r²SCAN+rVV10 gives Fm-3m Al(111) on Pm-3m NbRh3(111) a work of separation (WoS) of 4.92 J/m^2, a shortest interfacial contact distance of 2.51 Å and a contact potential across the interface of -0.981 eV.
HSE06+SOC predicts that the GaAs1−xSbx (x = 0.6875)–InxAl1−xAs (x = 0.5) heterointerface, coherently strained to (001)-oriented In0.25Ga0.75As has a conduction band step from GaAs0.3125Sb0.6875 to In0.5Al0.5As of -0.174 eV, a valence band step from In0.5Al0.5As to GaAs0.3125Sb0.6875 of 0.940 eV, a calculated energy gap of GaAs0.3125Sb0.6875 of 0.727 eV and a calculated energy gap of In0.5Al0.5As of 1.49 eV.